Within r²SCAN with HSE06 band edges, the Cl interstitial (Cl_i) in wurtzite aluminum nitride (space group P63mc) (remark: a lower state may be missing; a further charge may be stable) is found to have a max. stable charge state q of 1 e and a lowest stable charge state q of -1 e.

Cl replacing N (ClN) in GaAl7N8 (space group Cm) (ordered alloy, site 4b, coordination 3 Al + 1 Ga, mean host bond length 1.90 Å) was studied in DD-RSH-CAM (remark: a lower state may be missing), where its max. stable charge state q equals 2 e and its lowest stable charge state q equals 0.00 e.

Within DD-RSH-CAM, H on O's site in α-quartz GeO2 (space group P3121) (remark: a further charge may be stable; this method missed its lab check) is found to have a max. stable charge state q of 1 e and a lowest stable charge state q of -1 e.

Within DD-RSH-CAM, Mg replacing Hf (MgHf) in t-hafnia is found to have a max. stable charge state q of 2 e and a lowest stable charge state q of -2 e.

Within r²SCAN with HSE06 band edges, interstitial W in Si2ON2 (space group Cmc21) (remark: a lower state may be missing) is found to have a max. stable charge state q of 3 e and a lowest stable charge state q of -3 e.

Ce on Ge's site in zinc-blende GeSi (space group F-43m) was studied in DD-RSH-CAM (remark: a further charge may be stable; not checked against measurements), where its max. stable charge state q equals 1 e and its lowest stable charge state q equals -1 e.

Si on S's site in free-standing monolayer 1T-SnS2 was studied in dielectric-dependent range-separated hybrid r²SCAN (remark: a further charge may be stable), where its upper limit of the stable charge-state range equals 2 e and its minimum stable defect charge q_min equals -2 e.

Fe on Mo's site in 3R-MoS2 (space group R3m) was studied in HSE06 (remark: this method missed its lab check), where its max. stable charge state q equals 0.00 e.

As on O's site in cubic Sc2O3 (space group Ia-3) was studied in HSE06 (remark: a further charge may be stable; not checked against measurements), where its max. stable charge state q equals 5 e and its lowest stable charge state q equals -1 e.

Within r²SCAN with HSE06 band edges, the Ru interstitial (Ru_i) in zinc blende boron phosphide (remark: a lower state may be missing; a charge may not be stable) is found to have a max. stable charge state q of 2 e.

Within r²SCAN+rVV10 with HSE06 band edges, interstitial Cr in zinc-blende InP (space group F-43m) (remark: a lower state may be missing; a charge may not be stable; a further charge may be stable) is found to have a max. stable charge state q of 2 e.

Within HSE06, interstitial W in γ-InSe (space group R3m) (remark: a lower state may be missing; a further charge may be stable; this method missed its lab check) is found to have a max. stable charge state q of 3 e.